Simulation summary

At the DFT-r2SCAN level, YScAs2 (space group No. 123) shows an imaginary part of the interband dielectric function at 0.5 eV of 2.1, an imaginary part of the interband dielectric function at 0.75 eV of 0.52, an imaginary part of the interband dielectric function at 1 eV of 4.6, an imaginary part of the interband dielectric function at 1.25 eV of 15, an imaginary part of the interband dielectric function at 1.5 eV of 15 and an imaginary part of the interband dielectric function at 2 eV of 13.

At the DFT-r2SCAN level, NbRhPt (space group No. 63) shows an imaginary part of the interband dielectric function at 3 eV of 27 and an imaginary part of the interband dielectric function at 5 eV of 12.

According to DFT-r2SCAN, La3Ga4Ge4 (space group Immm) has an imaginary part of the interband dielectric function at 0.5 eV of 100, an imaginary part of the interband dielectric function at 0.75 eV of 58, an imaginary part of the interband dielectric function at 1 eV of 42, an imaginary part of the interband dielectric function at 1.25 eV of 33, an imaginary part of the interband dielectric function at 1.5 eV of 28 and an imaginary part of the interband dielectric function at 2 eV of 19.

According to DFT-r2SCAN, Ba2Pt4InSb3 (space group P-4m2) has an imaginary part of the interband dielectric function at 0.5 eV of 55, an imaginary part of the interband dielectric function at 0.75 eV of 34, an imaginary part of the interband dielectric function at 1 eV of 22, an imaginary part of the interband dielectric function at 1.25 eV of 17, an imaginary part of the interband dielectric function at 1.5 eV of 16 and an imaginary part of the interband dielectric function at 2 eV of 16.